DFT results

Task: estimate the PBEsol on HSE06 geometries result for Al-site Y complexed with Al-site Mg in w-aluminium nitride (charge +1, spin 1, about C1 symmetry).
Answer: integrated spin density summed over all Al sites 0.04 electrons, integrated spin density summed over all Mg sites 0.02 electrons, integrated spin density summed over all N sites 1.89 electrons and integrated spin density summed over all Y sites 0.05 electrons

Q: What does HSE06 give for the H interstitial complexed with Al-site Hf in θ-aluminum(III) oxide (space group C2/m) (charge -1, spin 1/2, on the Al site with 6 O at a mean 1.93 Å, about Cs symmetry)?
A: The integrated spin density summed over all Al sites is 0.24 electrons, the integrated spin density summed over all H sites is 0.11 electrons, the integrated spin density summed over all Hf sites is 0.35 electrons and the integrated spin density summed over all O sites is 0.30 electrons.